{"formula": "bond-breaking step RuO₃* → RuO₂* + O* on carbon-precovered ruthenium (0001), 3.9 C nm⁻²", "case": "simulation cell of 1.02 nm² in the surface plane", "xc": "RPBE//rev-vdW-DF2", "remark": "the search may have missed a lower arrangement of the layer; the top lies below the separated reactants or products", "change in transition-state energy from the clean surface, with both energies relative to the gas [eV]": 0.59}
{"formula": "reaction SiH2Cl2* → SiH2Cl* + Cl* on Si-terminated C54-TiSi2(111) precovered with 10.3 Cl per nm²", "case": "simulation cell of 1.36 nm² in the surface plane", "xc": "r²SCAN+rVV10//rev-vdW-DF2", "remark": "the same calculation in rev-vdW-DF2 missed its lab check on clean surfaces' barriers; the layer has a lower arrangement that the search missed; the surface itself rearranges; counts from the reactant's rearranged layer; may include a further rebuilding of the surface; only an estimate, as no saddle converged; it binds differently on the clean surface; the clean surface's value is doubtful", "change in transition-state energy from the clean surface, with both energies relative to the gas [eV]": 3.37}
{"formula": "surface reaction MoCl₅_ads → MoCl₄_ads + Cl_ads on Mo(110) with 5.3 × 10¹⁴ cm⁻² of preadsorbed NH", "case": "simulation cell of 1.12 nm² in the surface plane", "xc": "rev-vdW-DF2", "remark": "this method missed its lab check on clean surfaces' barriers; the layer rearranges into a higher form than its reference, and a lower one may exist; the clean surface's value is doubtful; further bonds break past the saddle", "change in transition-state energy from the clean surface, with both energies relative to the gas [eV]": 0.44}
{"formula": "reaction HI* → H* + I* on Al-terminated θ-CuAl2(001) precovered with 13.7 O per nm²", "case": "simulation cell of 1.46 nm² in the surface plane", "xc": "r²SCAN+rVV10//rev-vdW-DF2", "remark": "the same calculation in rev-vdW-DF2 missed its lab check on clean surfaces' barriers; the layer has a lower arrangement that the search missed; the barrier may be far too high, as the path may not begin at the reactant's lowest pose; the saddle has no imaginary mode on a rigid slab; the surface itself rearranges; counts from the reactant's rearranged layer; the top may be too high, as its layer is in a higher form than the reactant's; may include a further rebuilding of the surface; the saddle is mainly another motion than the bond's breaking; it binds differently on the clean surface", "change in transition-state energy from the clean surface, with both energies relative to the gas [eV]": 1.24}